DFT results

| formula | case | method | remark | atoms-in-molecules (AIM) charge on C with the core vacancy present and its charge counted [e] | adsorbate Bader electron gain in the core-hole state (overstates charge transfer) |
|---|---|---|---|---|---|
| surface of dried amorphous SiO₂, with exposed Si atoms under strain and 1.4 free OH per square nanometre | C atom (bonded to H and 2 C; one of 3 alike) of intact adsorbed pyridine, θ = 0.69 nm⁻² | r2SCAN on r2SCAN+rVV10 geometries | one small patch, and a learned potential made the glass; the surface is metastable, as it has a lower form; less sure, as electrons probably drifted into a level that the hole pulls down | -1.24 | 0.13 |